Within HSE06, the (100) surface of Ba3Ge4 (space group Immm) (4.2 Å film) is found to have a work function of 2.80 eV. The (110) surface of MgScCuZn (space group F-43m) (4.5 Å film) was studied in HSE06, where its work function equals 3.84 eV. Within PBEsol, the (010) surface plane of ordered Hf0.5Ti0.5Ni (space group P2_1/m) (7.9 Å film) is found to have a work function of 4.21 eV. Within PBEsol, a (100)-oriented film of copper niobate (about 11 Å thick (on the ordered crystal's own axes), with S for the outermost O) is found to have a work function of 5.95 eV. The (11-20) surface plane of AsB2Nb4Sn (space group P-6m2) (6.6 Å film) was studied in r²SCAN, where its work function equals 4.01 eV. Within HISS+SOC, the (001) surface plane of CuSn2 (space group Pnma) (5.9 Å film) is found to have a work function of 4.53 eV. Within r2SCAN+SOC, the (11-20) surface plane of Au3Rh2Zn4 (space group P-3m1) (8.6 Å film) is found to have a work function of 4.79 eV. Within r2SCAN+D4, the (010) surface plane of Ag5BaGa2 (space group Immm) (3.8 Å film) (remark: doubtful) is found to have a work function of 3.67 eV.